Formula  Space group  Case  Functional  Remark  Result
luzonite Ga3AlAs4  P-43m  interstitial O, an ordered alloy  HSE06  a lower state may be missing; a charge may not be stable; this method missed its lab check  highest stable charge state 0.00 e; minimum stable charge state -2 e
Si2CN4  Aea2  Er on Si's site  r2SCAN with HSE06 band edges  this method missed its lab check  highest stable charge state 3 e; minimum stable charge state -1 e
cubic magnesium cadmium telluride Mg$_3$CdTe$_4$  P-43m, cubic  C$_{Mg}$, an ordered alloy  r2SCAN+rVV10 with HSE06 band edges  -  highest stable charge state 2 e
α-Ga$_2$O$_3$  -  Rh$_{Ga}$  DD-RSH-CAM  the carriers may be the host's own; a charge may not be stable; a further charge may be stable  highest stable charge state 4 e
MgZnSe2  P-4m2  Ir on Mg's site, an ordered alloy  DD-RSH-CAM  a charge may not be stable  highest stable charge state 3 e
cubic BAs  F-43m  Sr on B's site  r2SCAN with HSE06 band edges  this method missed its lab check  highest stable charge state 1 e; minimum stable charge state -1 e
cubic Al$_8$SbAs$_7$  F-43m, cubic  Fe$_{i}$, an ordered alloy  DD-RSH-CAM  a lower state may be missing; a further charge may be stable; this method missed its lab check  highest stable charge state 2 e; minimum stable charge state 0.00 e
tetragonal indium aluminum phosphide InAlP$_2$  P-4m2, tetragonal  F$_{P}$  DD-RSH-CAM  a further charge may be stable  highest stable charge state 2 e
cubic magnesium zinc selenide MgZn$_7$Se$_8$  F-43m, cubic  Cr$_{Zn}$, an ordered alloy, on the 4b site with 4 Se neighbours at a mean 2.47 Å  DD-RSH-CAM  this method missed its lab check  highest stable charge state 1 e; minimum stable charge state -1 e
ceria (CeO2)  Fm-3m  Pt on Ce's site  HSE06  a further charge may be stable  highest stable charge state 6 e; minimum stable charge state -2 e
monoclinic BiSbTe$_3$  P2/m, monoclinic  Sr$_{Sb}$, an ordered alloy  r2SCAN+rVV10 with HSE06 band edges  this method missed its lab check  highest stable charge state 0.00 e; minimum stable charge state -1 e
cubic gallium aluminum arsenide Ga$_7$AlAs$_8$  F-43m, cubic  K$_{Ga}$, an ordered alloy, on the 24g site with 4 As neighbours at a mean 2.46 Å  DD-RSH-CAM  a further charge may be stable  highest stable charge state 0.00 e; minimum stable charge state -2 e
α-quartz GeO2  P3121  interstitial Ar  HSE06  the carriers may be the host's own; a lower state may be missing; the guest may have taken a host atom's site; this method missed its lab check  highest stable charge state 2 e
CuAu-ordered GaAlAs$_2$  -  Co$_{i}$, an ordered alloy  HSE06  a lower state may be missing; a further charge may be stable; this method missed its lab check  highest stable charge state 1 e; minimum stable charge state 0.00 e
GaAlSb2  P-4m2  Ca on Ga's site, an ordered alloy  HSE06  not checked against measurements  highest stable charge state 0.00 e; minimum stable charge state -1 e
GeSi3  P-4m2  Ce on Ge's site, an ordered alloy  HSE06  this method missed its lab check  highest stable charge state 1 e; minimum stable charge state -1 e